Calculated properties

compound	space group	functional	remark	ΔH$_{f}$ [eV per atom]
SrAl2Si2	P-3m1	PBE	-	-0.30
Sc$_{2}$TiGeO$_{7}$	Cmc2$_{1}$	PBEsol	doubtful: it includes the strain energy of another functional's geometry	-2.81
B2NAs	P-6m2	PET-OMat-S (machine-learned potential)	doubtful: it includes the strain energy of another functional's geometry	0.70
GaAlNP	P3m1	PBEsol	-	-0.54